DFT results

Task: estimate the r2SCAN result for antiperovskite InLu₃N in Pm3̄m.
Answer: superconducting transition temperature for μ* = 0.10 0.00 K and superconducting transition temperature for μ* = 0.16 0.00 K

Task: estimate the r2SCAN result for NbRu₅Sc₄ in P4/mmm.
Answer: superconducting transition temperature for μ* = 0.10 0.00 K and superconducting transition temperature for μ* = 0.16 0.00 K

Q: What does r2SCAN give for hcp hafnium in P6₃/mmc?
A: The superconducting transition temperature for μ* = 0.10 is 0.47 K and the superconducting transition temperature for μ* = 0.16 is 0.00 K.

Task: estimate the r2SCAN result for ordered HfAs₀.₅P₀.₅ in P6₃/mmc.
Answer: superconducting transition temperature for μ* = 0.10 0.00 K and superconducting transition temperature for μ* = 0.16 0.00 K